Q: What does PET-OMat-S (machine-learned potential) give for V2Ti3Si4 (P21/c) (+1.5% biaxial strain in the (001) plane)?
A: The strain energy per atom is 6.455 meV/atom and the mean biaxial stress (tension positive) is 4.625 GPa.

Q: What does PBEsol give for K2Cd (P6/mmm, hexagonal)?
A: The mean atomic volume is 41.3 A^3/atom.

Task: estimate the PBEsol result for Ni3Ag (Pm-3m, cubic) (remark: doubtful).
Answer: density of states N(E) averaged over approximately E_F ± 0.2 eV 1.434 states/eV per atom and average electron speed at the Fermi level 2.374 10⁵ m/s

Q: What does r2SCAN give for V2Fe3Ni4 (C2/m) (remark: doubtful: it includes the strain energy of another functional's geometry)?
A: The formation energy is -0.09 eV/atom.

Task: estimate the rVV10 result for Pt4Se7Te (P3m1, trigonal).
Answer: mean atomic volume 22.3 A^3/atom

Q: What does HSE06 give for Y3AgCd2 (P-3m1, trigonal) (remark: doubtful: it includes the strain energy of another functional's geometry)?
A: The formation energy is -0.38 eV/atom.

Q: What does LDA give for C24H16S2 (P21/c, monoclinic) (under 2 GPa)?
A: The calculated band gap is 1.61 eV.

Q: What does HSE06+D3(BJ) give for TaW2S4Se2 (P3m1) (+2.25% biaxial strain in the (0001) plane, other dimensions held)?
A: The calculated band gap is 0.00 eV.

Task: estimate the r2SCAN result for MnNi5Zn6 (Immm).
Answer: density of states N(E) averaged over approximately E_F ± 0.4 eV 0.381 states/eV per atom, spin polarisation near the Fermi level -12.89 %, G_Hill 60.41 GPa, Hill-averaged Young's modulus 160.1 GPa, maximum atom-resolved spin moment 3.770 μB and ν_VRH 0.325

Task: estimate the PBEsol result for PdP2 (palladium diphosphide) (Pa-3, cubic).
Answer: mean atomic volume 15.4 A^3/atom

Task: estimate the PBEsol+D3(BJ) result for CuGaTe2 (Pm).
Answer: density of states N(E) averaged over approximately E_F ± 0.2 eV 0.049 states/eV per atom

Task: estimate the PET-OMAD-S (machine-learned potential) result for HfMoNb (P3m1, trigonal).
Answer: bulk modulus 152 GPa

Q: What does SCAN give for PbTi2NbO6 (Fm-3m) (at 8 GPa)?
A: The calculated band gap is 0.00 eV.

Q: What does r2SCAN+rVV10 give for SnTe (stannous telluride) (Pnma, orthorhombic) (biaxial ε_∥ = +2.4%, (100) plane)?
A: The strain energy per atom is 7.641 meV/atom and the mean biaxial stress (tension positive) is 1.499 GPa.

Experimentally, SnSe (phase not stated) has a band gap of 0.9 eV (indirect, bulk).
Q: What does HSE06 give for SnSe (stannous selenide) (I4/m, tetragonal)?
A: The calculated band gap is 1.70 eV.

Task: estimate the HSE06 result for Ru2CoPt4Al (P4/mmm) (remark: not the ground state; doubtful).
Answer: formation energy -0.39 eV/atom

Q: What does PBEsol give for Mn5Ga (Cmmm) (+0.5% biaxial strain in the (001) plane)?
A: The total magnetic moment per atom is 0.57 μB per atom.

Q: What does r2SCAN give for CsNbCl3 (P63/mmc) (remark: doubtful: the cells may be in different spin or electronic states, so their differences needn't come from the stated change)?
A: The mean atomic volume is 27.8 A^3/atom.

Task: estimate the rMS-RPBEl result for Fe (Fm-3m) (+1.5% uniaxial strain along [111]).
Answer: density of states N(E) averaged over approximately E_F ± 0.2 eV 1.006 states/eV per atom, average electron speed at the Fermi level 3.702 10⁵ m/s and spin polarisation near the Fermi level -69.81 %

Q: What does PBEsol give for Ta2Mo4C3 (C2/m, monoclinic) (biaxial ε_∥ = -1.6%, (001) plane)?
A: The density of states N(E) averaged over approximately E_F ± 0.2 eV is 0.418 states/eV per atom, the strain energy per atom is 10.59 meV/atom and the mean biaxial stress (tension positive) is -8.269 GPa.

Q: What does LDA give for PNO (I212121)?
A: The mean atomic volume is 12.2 A^3/atom.

Task: estimate the r2SCAN result for Be2GeSiSb4 (I-4, tetragonal).
Answer: theoretical density 5.015 g/cm3, average nearest-neighbor distance 2.493 Å, lattice constant a 5.849 Å, cell parameter along the c axis 11.72 Å and average Sb-site bond length (4 nearest neighbors) 2.538 Å

Q: What does PBEsol give for LaNiCd (P-62m)?
A: The mean atomic volume is 21.2 A^3/atom.

Q: What does r2SCAN give for V2GaO6 (C2/m, monoclinic)?
A: The total magnetic moment per atom is 0.11 μB per atom.

Q: What does PBEsol give for CaCdOS (P63mc, hexagonal) (uniaxially strained by +1.5% along [0001])?
A: The directional harmonic mean hole mass ⟨1/m_h*⟩⁻¹ is 0.491 mₑ, the strain energy per atom is 1.022 meV/atom and the tension-positive uniaxial stress is 1.199 GPa.

Task: estimate the PBEsol+SOC result for CuS2O7 (P-1) (at 9 GPa).
Answer: maximum atom-resolved spin moment 0.672 μB and largest orbital moment magnitude on any atom 0.082 μB

Q: What does r2SCAN give for Cd2Ge3O8 (C2/m, monoclinic) (uniaxially strained by -2.4% along [100])?
A: The lattice constant a is 10.64 Å, the unit-cell parameter b is 5.862 Å, the cell parameter along the c axis is 4.975 Å, the theoretical density is 6.431 g/cm3, the average nearest-neighbor distance is 1.931 Å and the shortest O–neighbor distance in the first coordination shell is 1.862 Å.

Q: What does rev-vdW-DF2 give for Ti4WMn5 (P4/mmm, tetragonal) (remark: doubtful: it includes the strain energy of another functional's geometry)?
A: The formation energy is -0.29 eV/atom.

Task: estimate the PBEsol result for Ca3Cu2Cd2P4 (P-3m1, trigonal).
Answer: mean atomic volume 19.5 A^3/atom

Task: estimate the r2SCAN result for ZrTi5AlP2 (Amm2).
Answer: mean atomic volume 16.3 A^3/atom

Q: What does PBEsol give for Na2CuSnCl6 (R3, rhombohedral)?
A: The density of states N(E) averaged over approximately E_F ± 0.2 eV is 0.186 states/eV per atom.

Task: estimate the PBEsol result for SnGeSi4C4 (Cm, monoclinic) (under 12 GPa).
Answer: mean atomic volume 12.2 A^3/atom